Calculated properties

[r²SCAN+D3(BJ)] TiOBr (Pmmn): formation energy per atom = -2.46 eV per atom